DFT results

## U<sub>3</sub>SrBa<sub>4</sub>O<sub>12</sub> [C2, #5]
r2SCAN+U results
energy above the hull (EAH): 0.0 meV/atom
ρ<sub>calc</sub>: 7.35 g/cc